When cubic lithium in Im-3m (initial space group I-43d) is calculated with DFT (PBEsol), the density is 0.569 g/cm3, the mean nearest-neighbour distance is 2.974 angstrom, the lattice parameter a is 3.434 angstrom and the minimum nearest-neighbour distance for Li is 2.974 angstrom. When Li (Im-3m) is measured, the density is 0.534 g/cm³ (at STP) and a = 3.49 Å (bcc).
We ran HSE06@PBE on tetragonal Zn2STe in P-4m2 (biaxially strained by +2.4% in the (001) plane) and found that its calculated smallest valence-to-conduction band gap at the same k-point is 1.872 eV.
When AlB2P2As in I-4m2 is calculated with r²SCAN+D4, the directionally averaged hole effective mass (harmonic mean) is 0.286 m_e, the G_VRH is 97.79 GPa, the Hill Young's modulus EH is 233.8 GPa, the second-order elastic constant C11 is 269.0 GPa and the second-order elastic constant C12 is 28.50 GPa.
When K2ClF in P4/mmm is calculated with DFT (PBEsol) (remark: doubtful: the cell and its end members may not have kept one structure), the formation energy referenced to the Fm-3m phases of KCl and KF is 103.5 meV atom⁻¹.
When rhombohedral Al3S2 in R32 is calculated with DFT (PBEsol), the electronic DOS in a window of about ±0.2 eV centered on the Fermi energy is 0.374 states/eV per atom, the second-order elastic constant C11 is 55.38 GPa, the second-order elastic constant C12 is 66.63 GPa, the second-order elastic constant C13 is 13.94 GPa, the second-order elastic constant C33 is 89.36 GPa and the second-order elastic constant C44 is -1.89 GPa.
When InBSb2 in P-4m2 is calculated with LAK (remark: doubtful), the electronic DOS in a window of about ±0.2 eV centered on the Fermi energy is 0.062 states/eV per atom.
We ran LAK on tetragonal Ag3Ti in P4/mmm and found that its calculated E_gap is 0.00 eV.
We ran DFT (r2SCAN) on hexagonal SnCu2In in P-6m2 (using the AgCu2Sn cell parameters) and found that its ρ(300 K) is 6.0 μΩ-cm.
We ran HSE06@PBE on tetragonal cesium bifluoride and found that its calculated E_gap is 8.71 eV.
When GaAl2P2As in I-4m2 is calculated with PBEsol+D3(BJ), the directionally averaged hole effective mass (harmonic mean) is 0.258 m_e.
We ran HSE06@PBE on zincblende zinc sulfide in F-43m (-0.5% uniaxial strain parallel to [111]) and found that its calculated E_gap is 3.39 eV. In experiments on unstrained ZnS (cubic, F-43m), the band gap is 3.68 eV (298 K).
When tetragonal Cd2STe in P-4m2 (biaxially strained by -0.75% in the (001) plane) is calculated with DFT (PBEsol), the K0 is 51 GPa.